Computed values

Ga₂ZrHf(110) slab (I4₁md), 6.8 Å film by LDA -> work function 4.62 eV
Zn₄Sc₅La, thin film exposing the (101) face, about 10 Å thick (on the ordered crystal's own axes) by r2SCAN -> work function 3.53 eV
C54 Al₂Ru(010) slab, 12.0 Å film by r2SCAN -> work function 4.85 eV
HfSc₃C₂S₂(11-20) slab (P3m1), 8.5 Å film by r2SCAN -> work function 3.32 eV
Sc₃P₂(010) slab (Pnma), 5.6 Å film by r2SCAN -> work function 3.54 eV
Ni₂PtGe₄(0001) slab (R-3m), 16.9 Å film by LDA -> work function 4.34 eV
InAg₂Zr(110) slab (P4mm), 4.5 Å film by MS-PBEl -> work function 4.03 eV
Ba2PdCuP2 (P-6m2), (11-20) surface, 6.2 Å film by GAM -> work function 2.94 eV
CaSrSi₄(100) slab (I-4m2), 10.8 Å film by r2SCAN -> work function 3.29 eV
AlAg₄(101) slab (I4/m), 10.2 Å film by TASK -> work function 3.70 eV
Ti2Rh (I4/mmm), (001) surface, 9.7 Å film by HSE06 -> work function 4.35 eV
Ir₃Mn(111) slab (Pm-3m), 4.4 Å film by PBEsol -> work function 5.18 eV
InY₅Te₄, thin film exposing the (001) face, about 9 Å thick (on the ordered crystal's own axes), with Al for the outermost In by HSE06 -> work function 3.10 eV
LaRuIrB2 (I-4m2), (100) surface, 5.9 Å film by HSE06 -> work function 4.09 eV
Ti2HfMoC4 (C2/m), (010) surface, 7.7 Å film by r2SCAN -> work function 3.75 eV
YTe₂(100) slab (P4/nmm), 15.3 Å film by HSE06 -> work function 5.01 eV
Al₄CuTi₅(101) slab (P4/mmm), 11.1 Å film by MS-B86bl -> work function 3.58 eV
RhRu₄(10-11) slab (P-3m1), 9.3 Å film by PBEsol -> work function 4.81 eV
Au5Ag (P-62m), (10-10) surface, 17.2 Å film by TM -> work function 4.94 eV
La2Pd2Sn (P4/mbm), (100) surface, 3.9 Å film by r2SCAN -> work function 2.61 eV
NiCoLaP₂(100) slab (I-4m2), 3.8 Å film by PBEsol -> work function 4.57 eV
VNb₂HfC₄(100) slab (I4/mmm), 8.9 Å film by r2SCAN+SOC -> work function 3.60 eV
Ga₂Au₂Sb(0001) slab (P6₃/mmc), 19.2 Å film by HSE06 -> work function 4.11 eV
NiNb₂(100) slab (I4/mcm), 6.2 Å film by HSE06 -> work function 3.46 eV
GaZnPdRh(110) slab (F-43m), 12.7 Å film by PBEsol -> work function 4.89 eV
Ca2RhN2 (I4/mmm), (001) surface, 18.4 Å film by r2SCAN -> work function 2.51 eV
SnSiTe₃ (P-31m), nanosheet, 2 layers by N12 -> work function 4.51 eV
Ta₈Ti(100) slab (I4/mmm), 9.8 Å film by r2SCAN+SOC -> work function 3.76 eV
SrCa2Ir (Cmcm), (001) surface, 9.2 Å film by r2SCAN+SOC -> work function 2.81 eV
beta-PtO₂(100) slab (Pnnm), 13.4 Å film by LDA -> work function 7.01 eV
MgZnBi (C2/m), sheet, 2 layers by HSE06+D3(BJ) -> work function 4.00 eV
Ba3AuAg3, (100) film, about 11 Å thick (on the ordered crystal's own axes), with Cd for the outermost Ag by HSE06 (remark: doubtful: this k-mesh is coarse for a metal) -> work function 2.50 eV